Calculated properties

When GdO2 in Fm-3m (at 4 GPa) is calculated with PBEsol, the atomic volume is 12.7 Å³ per atom.
We ran PET-OMAD-S (machine-learned potential) on ZrTaC2 in R-3m (remark: without LO-TO splitting) and found that its maximum zone-center phonon frequency (no LO-TO splitting) is 684 cm-1.